Calculated properties

N12 gives Lu2IrCo in P4/mmm a volume of 18 Å³/atom.
DFT (LDA) predicts that C4Cl6 in C2/m (remark: doubtful) has an electron effective mass of 1.92 m_e.
DFT-PBEsol predicts that FeVP2O8F2 in P-1 has a volume of 12 Å³/atom.
DFT-HSE06 gives Mg4CdHgTe6 in P1 a calculated band gap of 2.3 eV.